CsPt3Pb3 (space group R-3m)
functional: DFT-r2SCAN
transport spin polarisation P_t (negative for minority spin): 0.0 %
lowest plasma frequency ω_p along any direction: 3.09 eV
largest principal value of the plasma frequency tensor: 4.70 eV
resistivity–mean free path product: 17.5 10⁻¹⁶ Ω m²
best-axis resistivity scaling figure of merit ρ_0 × λ: 11.2 10⁻¹⁶ Ω m²
ρ_0λ along the worst transport axis: 24.4 10⁻¹⁶ Ω m²

B2 ScIr
functional: DFT-r2SCAN
transport spin polarisation P_t (negative for minority spin): 0.0 %

Na6SnSb (space group P-6m2)
functional: DFT-r2SCAN
transport spin polarisation P_t (negative for minority spin): -43 %
lowest plasma frequency ω_p along any direction: 0.39 eV
largest principal value of the plasma frequency tensor: 2.21 eV
resistivity–mean free path product: 55.2 10⁻¹⁶ Ω m²
best-axis resistivity scaling figure of merit ρ_0 × λ: 37.7 10⁻¹⁶ Ω m²
ρ_0λ along the worst transport axis: 804.6 10⁻¹⁶ Ω m²

NaSrPt2 (space group P-6m2)
functional: r2SCAN+rVV10
transport spin polarisation P_t (negative for minority spin): 0.0 %
root mean square Fermi velocity: 6.48 10⁵ m/s
lowest plasma frequency ω_p along any direction: 0.98 eV
resistivity–mean free path product: 22.9 10⁻¹⁶ Ω m²
best-axis resistivity scaling figure of merit ρ_0 × λ: 8.1 10⁻¹⁶ Ω m²
ρ_0λ along the worst transport axis: 257.5 10⁻¹⁶ Ω m²

ScAuGe (space group P-6m2)
functional: DFT-r2SCAN
transport spin polarisation P_t (negative for minority spin): 0.0 %
lowest plasma frequency ω_p along any direction: 1.10 eV
largest principal value of the plasma frequency tensor: 1.61 eV
resistivity–mean free path product: 116.0 10⁻¹⁶ Ω m²
best-axis resistivity scaling figure of merit ρ_0 × λ: 109.9 10⁻¹⁶ Ω m²
ρ_0λ along the worst transport axis: 130.5 10⁻¹⁶ Ω m²

HfNi2Si2 (space group I4/mmm)
functional: DFT-r2SCAN
transport spin polarisation P_t (negative for minority spin): 0.0 %
lowest plasma frequency ω_p along any direction: 4.80 eV
largest principal value of the plasma frequency tensor: 6.73 eV
resistivity–mean free path product: 9.7 10⁻¹⁶ Ω m²
best-axis resistivity scaling figure of merit ρ_0 × λ: 7.2 10⁻¹⁶ Ω m²
ρ_0λ along the worst transport axis: 11.8 10⁻¹⁶ Ω m²

Ti3Se3S (space group P63/m)
functional: DFT-r2SCAN
transport spin polarisation P_t (negative for minority spin): 0.0 %
lowest plasma frequency ω_p along any direction: 1.52 eV
largest principal value of the plasma frequency tensor: 1.82 eV
resistivity–mean free path product: 50.9 10⁻¹⁶ Ω m²
best-axis resistivity scaling figure of merit ρ_0 × λ: 45.9 10⁻¹⁶ Ω m²
ρ_0λ along the worst transport axis: 65.2 10⁻¹⁶ Ω m²

CsLa2GeCl2 (space group P-3m1)
functional: r2SCAN+rVV10
transport spin polarisation P_t (negative for minority spin): 0.0 %
root mean square Fermi velocity: 5.75 10⁵ m/s
lowest plasma frequency ω_p along any direction: 0.91 eV
resistivity–mean free path product: 38.3 10⁻¹⁶ Ω m²
best-axis resistivity scaling figure of merit ρ_0 × λ: 26.5 10⁻¹⁶ Ω m²
ρ_0λ along the worst transport axis: 330.4 10⁻¹⁶ Ω m²

YRuGa3 (space group Pm-3m)
functional: DFT-r2SCAN
transport spin polarisation P_t (negative for minority spin): 0.0 %
lowest plasma frequency ω_p along any direction: 3.45 eV
largest principal value of the plasma frequency tensor: 3.45 eV
resistivity–mean free path product: 21.4 10⁻¹⁶ Ω m²
best-axis resistivity scaling figure of merit ρ_0 × λ: 21.4 10⁻¹⁶ Ω m²
ρ_0λ along the worst transport axis: 21.4 10⁻¹⁶ Ω m²

NiPd2Te6 (space group P-3m1)
functional: r2SCAN+rVV10
transport spin polarisation P_t (negative for minority spin): 0.0 %
root mean square Fermi velocity: 6.39 10⁵ m/s
lowest plasma frequency ω_p along any direction: 4.64 eV
resistivity–mean free path product: 14.9 10⁻¹⁶ Ω m²
best-axis resistivity scaling figure of merit ρ_0 × λ: 14.6 10⁻¹⁶ Ω m²
ρ_0λ along the worst transport axis: 15.7 10⁻¹⁶ Ω m²

Y2Al (space group Pnma)
functional: DFT-r2SCAN
transport spin polarisation P_t (negative for minority spin): 0.0 %
lowest plasma frequency ω_p along any direction: 2.09 eV
largest principal value of the plasma frequency tensor: 2.55 eV
resistivity–mean free path product: 25.5 10⁻¹⁶ Ω m²
best-axis resistivity scaling figure of merit ρ_0 × λ: 22.1 10⁻¹⁶ Ω m²
ρ_0λ along the worst transport axis: 31.9 10⁻¹⁶ Ω m²

LaIrB (space group Cmce)
functional: DFT-r2SCAN
transport spin polarisation P_t (negative for minority spin): 0.0 %
lowest plasma frequency ω_p along any direction: 2.43 eV
largest principal value of the plasma frequency tensor: 2.80 eV
resistivity–mean free path product: 25.5 10⁻¹⁶ Ω m²
best-axis resistivity scaling figure of merit ρ_0 × λ: 21.8 10⁻¹⁶ Ω m²
ρ_0λ along the worst transport axis: 27.9 10⁻¹⁶ Ω m²

NaLi2NiGe3 (space group Cmcm)
functional: r2SCAN+rVV10
transport spin polarisation P_t (negative for minority spin): 0.0 %
root mean square Fermi velocity: 5.19 10⁵ m/s
lowest plasma frequency ω_p along any direction: 1.33 eV
resistivity–mean free path product: 30.0 10⁻¹⁶ Ω m²
best-axis resistivity scaling figure of merit ρ_0 × λ: 11.8 10⁻¹⁶ Ω m²
ρ_0λ along the worst transport axis: 151.0 10⁻¹⁶ Ω m²

LaAgSb2 (space group P4/nmm)
functional: r2SCAN+rVV10
transport spin polarisation P_t (negative for minority spin): 0.0 %

LaPd2Ga3 (space group P6/mmm)
functional: r2SCAN+rVV10
transport spin polarisation P_t (negative for minority spin): 0.0 %
root mean square Fermi velocity: 7.59 10⁵ m/s
lowest plasma frequency ω_p along any direction: 4.89 eV
resistivity–mean free path product: 12.8 10⁻¹⁶ Ω m²
best-axis resistivity scaling figure of merit ρ_0 × λ: 11.3 10⁻¹⁶ Ω m²
ρ_0λ along the worst transport axis: 17.3 10⁻¹⁶ Ω m²

PdPt2In2Sn (space group Cmmm)
functional: r2SCAN+rVV10
transport spin polarisation P_t (negative for minority spin): 0.0 %
root mean square Fermi velocity: 6.88 10⁵ m/s
lowest plasma frequency ω_p along any direction: 3.72 eV
resistivity–mean free path product: 12.7 10⁻¹⁶ Ω m²
best-axis resistivity scaling figure of merit ρ_0 × λ: 7.5 10⁻¹⁶ Ω m²
ρ_0λ along the worst transport axis: 23.3 10⁻¹⁶ Ω m²

AuTh2ON (space group I-4m2)
functional: DFT-r2SCAN
transport spin polarisation P_t (negative for minority spin): 0.0 %

Sr2Ni5Ge3 (space group R-3m)
functional: r2SCAN+rVV10
transport spin polarisation P_t (negative for minority spin): 0.0 %
root mean square Fermi velocity: 5.62 10⁵ m/s
resistivity–mean free path product: 12.7 10⁻¹⁶ Ω m²
best-axis resistivity scaling figure of merit ρ_0 × λ: 8.5 10⁻¹⁶ Ω m²
largest principal value of the plasma frequency tensor: 5.93 eV
plasma frequency spread Δω_p (max − min): 5.36 eV

TiIrGe (space group Pnma)
functional: DFT-r2SCAN
transport spin polarisation P_t (negative for minority spin): 0.0 %
lowest plasma frequency ω_p along any direction: 2.26 eV
largest principal value of the plasma frequency tensor: 3.12 eV
resistivity–mean free path product: 17.1 10⁻¹⁶ Ω m²
best-axis resistivity scaling figure of merit ρ_0 × λ: 12.8 10⁻¹⁶ Ω m²
ρ_0λ along the worst transport axis: 22.6 10⁻¹⁶ Ω m²

Ti2CSb2 (space group R-3m)
functional: r2SCAN+rVV10
transport spin polarisation P_t (negative for minority spin): 0.0 %
root mean square Fermi velocity: 6.35 10⁵ m/s
lowest plasma frequency ω_p along any direction: 1.31 eV
resistivity–mean free path product: 11.7 10⁻¹⁶ Ω m²
best-axis resistivity scaling figure of merit ρ_0 × λ: 8.1 10⁻¹⁶ Ω m²
ρ_0λ along the worst transport axis: 89.6 10⁻¹⁶ Ω m²

ordered HfGe0.5Si0.5Te (space group P-4m2)
functional: r2SCAN+rVV10
transport spin polarisation P_t (negative for minority spin): 0.0 %

Zr2PCl2 (space group P-3m1)
functional: r2SCAN+rVV10
transport spin polarisation P_t (negative for minority spin): 0.0 %
root mean square Fermi velocity: 7.71 10⁵ m/s
lowest plasma frequency ω_p along any direction: 0.46 eV
resistivity–mean free path product: 20.4 10⁻¹⁶ Ω m²
best-axis resistivity scaling figure of merit ρ_0 × λ: 13.6 10⁻¹⁶ Ω m²
largest principal value of the plasma frequency tensor: 5.37 eV

Li2NiC (space group P6/mmm)
functional: r2SCAN+rVV10
transport spin polarisation P_t (negative for minority spin): 0.0 %
root mean square Fermi velocity: 7.22 10⁵ m/s
lowest plasma frequency ω_p along any direction: 2.45 eV
resistivity–mean free path product: 12.0 10⁻¹⁶ Ω m²
best-axis resistivity scaling figure of merit ρ_0 × λ: 4.6 10⁻¹⁶ Ω m²
ρ_0λ along the worst transport axis: 58.1 10⁻¹⁶ Ω m²

Lu7Ni2Te2 (space group Imm2)
functional: r2SCAN+rVV10
transport spin polarisation P_t (negative for minority spin): 0.0 %
root mean square Fermi velocity: 2.41 10⁵ m/s
lowest plasma frequency ω_p along any direction: 0.86 eV
resistivity–mean free path product: 28.4 10⁻¹⁶ Ω m²
best-axis resistivity scaling figure of merit ρ_0 × λ: 11.9 10⁻¹⁶ Ω m²
ρ_0λ along the worst transport axis: 143.7 10⁻¹⁶ Ω m²

La3Ge3I2 (space group C2/m)
functional: r2SCAN+rVV10
transport spin polarisation P_t (negative for minority spin): 0.0 %
root mean square Fermi velocity: 3.58 10⁵ m/s
lowest plasma frequency ω_p along any direction: 0.82 eV
resistivity–mean free path product: 59.1 10⁻¹⁶ Ω m²
best-axis resistivity scaling figure of merit ρ_0 × λ: 27.2 10⁻¹⁶ Ω m²
ρ_0λ along the worst transport axis: 206.3 10⁻¹⁶ Ω m²

LaRu (space group Pnma)
functional: DFT-r2SCAN
transport spin polarisation P_t (negative for minority spin): 0.0 %
lowest plasma frequency ω_p along any direction: 1.35 eV
largest principal value of the plasma frequency tensor: 1.81 eV
resistivity–mean free path product: 46.2 10⁻¹⁶ Ω m²
best-axis resistivity scaling figure of merit ρ_0 × λ: 36.5 10⁻¹⁶ Ω m²
ρ_0λ along the worst transport axis: 62.3 10⁻¹⁶ Ω m²

BaBi3 (space group Pm-3m)
functional: DFT-r2SCAN
transport spin polarisation P_t (negative for minority spin): 0.0 %
lowest plasma frequency ω_p along any direction: 6.28 eV
largest principal value of the plasma frequency tensor: 6.28 eV
resistivity–mean free path product: 13.3 10⁻¹⁶ Ω m²
best-axis resistivity scaling figure of merit ρ_0 × λ: 13.3 10⁻¹⁶ Ω m²
ρ_0λ along the worst transport axis: 13.3 10⁻¹⁶ Ω m²

Mn3AuZn (space group I4mm)
functional: DFT-r2SCAN
transport spin polarisation P_t (negative for minority spin): 32 %
lowest plasma frequency ω_p along any direction: 2.18 eV
largest principal value of the plasma frequency tensor: 5.08 eV
resistivity–mean free path product: 15.4 10⁻¹⁶ Ω m²
best-axis resistivity scaling figure of merit ρ_0 × λ: 12.0 10⁻¹⁶ Ω m²
ρ_0λ along the worst transport axis: 34.6 10⁻¹⁶ Ω m²

Ti2Mo3Si3 (space group Fmm2)
functional: r2SCAN+rVV10
transport spin polarisation P_t (negative for minority spin): 0.0 %
electron group velocity at the Fermi surface: 1.91 10⁵ m/s
lowest plasma frequency ω_p along any direction: 1.67 eV
resistivity–mean free path product: 25.9 10⁻¹⁶ Ω m²
best-axis resistivity scaling figure of merit ρ_0 × λ: 18.7 10⁻¹⁶ Ω m²
ρ_0λ along the worst transport axis: 34.7 10⁻¹⁶ Ω m²

La3Ru2Ge3 (space group Cmcm)
functional: DFT-r2SCAN
transport spin polarisation P_t (negative for minority spin): 0.0 %
lowest plasma frequency ω_p along any direction: 1.22 eV
largest principal value of the plasma frequency tensor: 2.44 eV
resistivity–mean free path product: 33.3 10⁻¹⁶ Ω m²
best-axis resistivity scaling figure of merit ρ_0 × λ: 22.2 10⁻¹⁶ Ω m²
ρ_0λ along the worst transport axis: 59.5 10⁻¹⁶ Ω m²

Zr2SiSb3 (space group P21/m)
functional: DFT-PBEsol
transport spin polarisation P_t (negative for minority spin): 0.0 %
ratio of the highest to the intermediate plasma energy ħω_p: 1.1

CoGa10 (space group P4/mmm)
functional: DFT-r2SCAN
transport spin polarisation P_t (negative for minority spin): 0.0 %
lowest plasma frequency ω_p along any direction: 5.23 eV
largest principal value of the plasma frequency tensor: 7.91 eV
resistivity–mean free path product: 9.6 10⁻¹⁶ Ω m²
lowest principal value of the ρλ tensor: 8.2 10⁻¹⁶ Ω m²
ρ_0λ along the worst transport axis: 15.1 10⁻¹⁶ Ω m²